When trigonal AlYO3 (space group P3m1) is calculated with PBE, the density is 4.310 g/cm³, the mean distance to the nearest neighbour is 1.959 Å, the lattice constant a is 3.326 Å, the lattice constant c is 6.591 Å and the mean distance from the Al site to its 7 nearest neighbours is 2.438 Å. In experiments on AlYO3 (Pnma), the density is 5.37 g/cm³ (298 K, Ce-activated).
When Ti2NiCN2 (space group P3m1) is calculated with PBEsol, the energy of formation is -0.83 eV/atom.
We ran LDA on tetragonal KN3 (space group P4/mmm) (keeping the RbN3 lattice) and found that its hole mass (harmonic mean over directions) is 1.906 m_e.
When orthorhombic Hf2GeTiO8 (space group C222) (keeping the Hf2ZrTiO8 lattice) is calculated with HSE06, the calculated band gap is 4.31 eV.